Calculated properties

clean GaAs(111)B-2×2, reaction Zn(CH3)2(g) → ZnCH3* + CH3* (dissociative adsorption) at two atoms of one trimer (bare As and bare As), 1.66 nm² cell by transition-state theory on HSE06-D3(BJ)//r2SCAN+rVV10 (remark: r2SCAN+rVV10 missed its lab check on barriers) => log10(rate/s⁻¹) per free site from the gas at 1 Torr, 400 °C -1.3, log10(rate/s⁻¹) per free site from the gas at 1 Torr, 550 °C -0.8, log10(rate/s⁻¹) per free site from the gas at 1 Torr, 700 °C -0.3, common logarithm of the rate constant in s⁻¹ for the adsorbed reactant to cross the barrier at 400 °C 6.4, common logarithm of the rate constant in s⁻¹ for the adsorbed reactant to cross the barrier at 550 °C 7.5, common logarithm of the rate constant in s⁻¹ for the adsorbed reactant to cross the barrier at 700 °C 8.3
α-quartz SiO2(10-10) with 7.6 vicinal silanols per 100 Å², etch step (*O)2SiF2 + HF(g) + NH3(g) → (*O)SiF3 + *OH + NH3(g) (HF breaking the Si-O back bond, with NH3 as the proton's relay; once the site has reacted with 1 HF), simulation cell of 1.31 nm² by transition-state theory on HSE06-D3(BJ)//r2SCAN+rVV10 with a ωB97M-V cluster correction (remark: r2SCAN+rVV10 missed its lab check on barriers; a lower path may exist; a proton is already shared or passed in the adsorbed state; the products lie above the transition state) => log10 of the rate constant in s⁻¹ for passage from the adsorbed state through the TS at 25 °C -4.5, log10 of the rate constant in s⁻¹ for passage from the adsorbed state through the TS at 250 °C 3.1, log10 of the rate constant in s⁻¹ for passage from the adsorbed state through the TS at 600 °C 7.2
amorphous indium-gallium oxide (3:1 In:Ga), Ga atom (with a share of the trapped electrons; neighbours O at 1.86, 1.92 and 2.02 Å; nearest metal In at 2.68 Å; 2.37 Å from the defect) at interstitial H (charge -1; as a hydroxyl; nearest metals Ga at 2.3 Å, Ga at 2.4 Å, In at 2.8 Å, In at 3.0 Å and In at 3.1 Å) by r2SCAN ΔSCF (remark: not checked against measurements; a learned potential made the glass; it may ionize in a larger cell; metals trap two of the electrons, and in HSE06 such forms are almost never as stable as charge +1; without the cell's charged background, about 0.2 eV higher per unit of positive charge) => Ga 2p core-level shift (CLS) from the mean Ga binding energy in the pristine film -0.64 eV
protonolysis reaction RuF5(g) + CH3OH(g) → Ru(CH3O)F4(g) + HF(g) by PW6B95-D3(BJ)//ωB97X-D3(BJ) (remark: the same calculation in ωB97M-V missed its lab check on activation energies; the saddle lies below the separated products) => quartet-path enthalpy barrier at 298 K measured from the separated reactants -86.4 kJ/mol
aqueous [HfCl3(H2O)4]⁺, pentagonal bipyramidal, singlet by ωB97M-V/SMD//B3LYP-D4 with 12 explicit outer waters => sum of IAO charges on the outer-shell water molecules 0.60 e
amorphous gallium-zinc oxide (1:2 Ga:Zn), Zn atom (bonded to 4 O; 3.36 Å from the defect) at an O vacancy holding one H (charge +1; as H on metal; the missing O was bonded to 1 Ga and 2 Zn; nearest metals Ga at 1.8 Å, Zn at 1.9 Å, Zn at 2.6 Å, Zn at 3.4 Å and Ga at 3.4 Å) by r2SCAN (remark: not checked against measurements; a learned potential made the glass; without the cell's charged background, about 0.2 eV higher per unit of positive charge; with the core hole its sign may differ) => initial-state contribution to the Zn 1s binding energy shift from the average over Zn atoms in the defect-free film -0.46 eV, Zn 1s binding energy shift in the initial-state approximation, relative to the same atom without the defect -0.05 eV
amorphous In-Ga-Zn-O (In:Ga:Zn = 2:1:3), O atom (bonded to 1 In and 3 Zn; 3.48 Å from the defect) at an O vacancy with one H 2.6 Å away (charge -1; as H on metal; the missing O was bonded to 3 In and 1 Zn; the metals nearest to the vacant site are In at 1.8 Å, Zn at 2.3 Å, In at 2.3 Å, In at 2.6 Å and Zn at 2.8 Å) by r2SCAN (remark: such values missed their lab check; a learned potential made the glass; it may ionize in a larger cell; metals trap two of the electrons, and in HSE06 such forms are almost never as stable as charge +1) => electric quadrupole coupling constant C_Q of the O-17 nucleus -2.52 MHz, asymmetry ηQ of the quadrupole coupling tensor 0.31
clean (101) face of TiO2 in the anatase structure, Hf atom (bonded to 4 I, and to 2 O of the surface) of intact adsorbed HfI4, areal coverage of 0.86 per square nanometer by r2SCAN ΔSCF on r2SCAN+rVV10 geometries (remark: not checked against measurements; less sure for a transition metal in a compound) => Hf 4f7/2 binding energy shift relative to Hf bonded to 4 I in gas-phase HfI4 -1.27 eV, initial-state part of BE(Hf 4f7/2) − BE(4f7/2 of Hf bonded to 4 I in HfI4 gas) -0.22 eV, final-state component ΔE_final of the Hf 4f7/2 shift from Hf bonded to 4 I in HfI4 gas -1.05 eV
vacancy-compensated Sc-doped Pca2₁ HfO2, Sc on 6.25% of cation sites and vacancies on 1.56% of O sites, film orientation (001), biaxial strain +1%, one Hf30Sc2O63 SQS, switching path: uniform, polar ↔ spacer layer swap by LDA (remark: not checked against measurements) => polarization switching barrier 46.1 meV per formula unit, total energy change on polarization reversal with the dopant configuration frozen 11.2 meV per formula unit, spontaneous polarisation along c, taken as half the switched charge 50.2 μC cm⁻²
monoclinic hafnium dioxide (P21/c, No. 14), W substituting for Hf adjacent to Lu substituting for Hf, charge 0, spin 1/2, about C1 symmetry, nucleus: Lu with 7 O at 2.14 to 2.33 Å, part of the defect, 3.3 Å from the atom with the most spin by HSE06 (remark: the isotropic part lacks core polarization) => isotropic ¹⁷⁵Lu hyperfine coupling a 30.1 MHz, anisotropic ¹⁷⁵Lu hyperfine constant b (A∥ = a + 2b) 1.54 MHz
gaseous Ti(SiH3)(NMe2)3, name: tris(dimethylamido)(silyl)titanium by ωB97M-V//ωB97X-D3(BJ) => r_rms of the orbital vacated on vertical ionisation 1.7 Å
substitutional N on the Si site near the Si(001) surface covered with SiO2, 1.4 Å from interface 2 into the Si, bonded to 4 Si atoms by HSE06 (remark: one site in one model; this method missed its lab check) => U_eff (q = 0) 0.76 eV